DD-PBE0 on HSE06 geometries predicts that interstitial C in alpha-quartz SiO2 (P3221) (charge +1, spin 1/2, about C1 symmetry, nucleus: O with 2 Si at 1.58 to 1.64 Å, 3.03 Å from the atom with the most spin) (remark: a lower, rearranged state exists) has an isotropic ¹⁷O hyperfine constant A_iso of -10.4 MHz, an anisotropic ¹⁷O hyperfine coupling constant b (A∥ = a + 2b) of -3.74 MHz, a ¹⁷O NQCC of -5.55 MHz and a ∫(ρ↑ − ρ↓) dV over the atom's Voronoi cell of 0.018 electrons.

r2SCAN on HSE06 geometries predicts that a substitutional Co impurity at the Hf site (Co_Hf) in monoclinic hafnium oxide (P2_1/c) (charge -2, spin 3/2, about C1 symmetry, nucleus: O with 2 Hf at 1.98 to 2.00 Å and 1 Co at 2.16 Å, 2.16 Å from the atom with the most spin) (remark: in a test radical the isotropic part was over 25% off the all-electron value) has an isotropic ¹⁷O hyperfine constant A_iso of -11.6 MHz and an anisotropic ¹⁷O hyperfine coupling constant b (A∥ = a + 2b) of -3.09 MHz.

DD-PBE0 on HSE06 geometries predicts that the F-vacancy pair (F_O–Vac_Al) in alpha-alumina (R-3c) (charge 0, spin 1, about C1 symmetry, nucleus: O with 4 Al at 1.86 to 2.07 Å, 2.28 Å from the atom with the most spin) has an isotropic ¹⁷O hyperfine constant A_iso of -18.5 MHz, an anisotropic ¹⁷O hyperfine coupling constant b (A∥ = a + 2b) of -11.3 MHz, a ¹⁷O NQCC of 3.29 MHz and a ∫(ρ↑ − ρ↓) dV over the atom's Voronoi cell of 0.127 electrons.